DFT results

crystal  symmetry  case  functional  E$_{surf}$ [J/m2]
trigonal AuPd$_{2}$Ni$_{2}$  #164  (10$\bar{1}$0) slab  DFT (r2SCAN)  1.52